DFT results

## FeO₆Sb₂ (#136), (100) surface, 9.4 Å film
r²SCAN results
calculated band-gap energy: 0.00 eV